Calculated properties

- TiTaC in P3m1: PET-OMat-S (machine-learned potential) E_f -0.64 eV/atom
- Heusler Co2FeGa: DFT (r2SCAN) bulk elastic modulus 201 GPa